First-principles data

AuPdTi (I4mm), -1.5% biaxial strain in the (110) plane, other dimensions held
functional: HSE06
remark: without LO-TO splitting
maximum zone-center phonon frequency (no LO-TO splitting): 233 cm^-1

AuCu4Pd (F-43m)
functional: TM
calculated band-gap energy: 0.00 eV